Simulation summary

formula	space group	functional	magnetisation [T]	spin polarisation at Fermi level [%]
Bi2Y2O7	Fd-3m, no. 227	DFT (r2SCAN)	0.058	52